Within SevenNet-l3i5 (machine-learned potential), ZnSc2Se2Te2 (space group C2) is found to have a formation energy from the elements of -1.01 eV per atom.

Within PBEsol0, SnSSe (space group P3m1, No. 156) (at the lattice parameters of GeSSe) is found to have a computed minimum direct band gap of 2.724 eV.

A 2D sheet of CuO (at the lattice parameters of SnO) was studied in MS2, where its average DOS within approximately ±0.2 eV of the Fermi level equals 0.410 states/eV per atom.

AsSbSTe₂ (space group R3m, No. 160) was studied in PET-OMat-S+D3(BJ) (machine-learned potential), where its elastic tensor component C44 equals 24.14 GPa.